Simulation summary

| Compound | Symmetry | Functional | Result |
|---|---|---|---|
| Co2GeAs | P-6m2, hexagonal | r²SCAN | density 8.05 g/cc; signed distance to the hull of all other phases (positive above) 248 meV per atom; atomisation energy per atom 3.97 eV atom⁻¹; Fermi-level density of states 0.56 per eV per atom |
| IrMo3Te5 | P-1, triclinic | r²SCAN+rVV10 | density 7.56 g/cc; signed distance to the hull of all other phases (positive above) 44 meV per atom; atomisation energy per atom 4.51 eV atom⁻¹; Fermi-level density of states 0.32 per eV per atom |
| Li2NiFe2O5 | C2/m | r²SCAN+U | density 4.82 g/cc; signed distance to the hull of all other phases (positive above) 17 meV per atom |
| Ge3SiTe5 | R-3m | r²SCAN+rVV10 | density 5.63 g/cc; signed distance to the hull of all other phases (positive above) 93 meV per atom; atomisation energy per atom 3.26 eV atom⁻¹; Fermi-level density of states 0.26 per eV per atom |